Al2Sc (Fd-3m), free-standing 0.46 nm diameter [110] nanowire, 5 atoms per repeat, as Al3Sc2
functional: DFT-r2SCAN
broken-bond fraction of the ideal bulk-truncated structure (bulk bonds ≤ 3.76 Å): 62 %
proportion of under-coordinated atoms in the unrelaxed, as-cut geometry: 100 %

TiSi$_{2}$ (No. 63), freestanding 1.51-nm-diameter nanowire oriented along the [001] direction, 45 atoms per unit cell, composition Ti$_{15}$Si$_{30}$
functional: DFT-r2SCAN
broken-bond fraction of the ideal bulk-truncated structure (bulk bonds ≤ 3.1 Å): 16 %
proportion of under-coordinated atoms in the unrelaxed, as-cut geometry: 53 %

OsSi (No. 221), freestanding 0.44-nm-diameter nanowire oriented along the [111] direction, 6 atoms per unit cell, composition Os$_{3}$Si$_{3}$
functional: DFT-r2SCAN
broken-bond fraction of the ideal bulk-truncated structure (bulk bonds ≤ 3.05 Å): 57 %
proportion of under-coordinated atoms in the unrelaxed, as-cut geometry: 100 %

Ti (P63/mmc), free-standing 1.07 nm diameter [0001] nanowire, 24 atoms per repeat
functional: DFT-r2SCAN
broken-bond fraction of the ideal bulk-truncated structure (bulk bonds ≤ 3.45 Å): 25 %
proportion of under-coordinated atoms in the unrelaxed, as-cut geometry: 75 %